Computed values

* CaTl2I4 (#12): PBEsol cell volume per atom 39.9 Å3/atom
* MnPdTe4, (010) slab, thickness ≈ 8 Å, indexed as {11-20} in the underlying hexagonal cell, Cd substituted for the outermost Mn: HSE12s magnetization M 0.30 Bohr magnetons per atom
* Ba2ScSnO6 (#225), Bi-for-Sn substitution (Bi_Sn), site fraction 1/4: r2SCAN lattice constant a 8.335 Å, average nearest-neighbor distance at the 6-coordinate dopant site 2.080 Å, relative change in volume per atom 0.645 %
* IrRuRh3Pt2 (#8): LDA (remark: doubtful: it includes the strain energy of another functional's geometry) Ru2Rh3Pt2–Ir2Rh3Pt2 mixing energy (C2/m endmembers as reference) -4.831 meV per atom